DFT results

tetragonal Pt₂SmSi₂ (P4/nmm) by r2SCAN → shear modulus 51.4 GPa, Young's modulus 140 GPa
monoclinic Al₂Zn₃Te₆ (C2) by r2SCAN+rVV10 → shear modulus 23 GPa, Young's modulus 58 GPa
MnPt4Cu3 (R-3m) by r2SCAN → shear modulus 78 GPa, Young's modulus 207 GPa
monoclinic RuInO₄ (P2₁/c) by r2SCAN → shear modulus 82 GPa, Young's modulus 218 GPa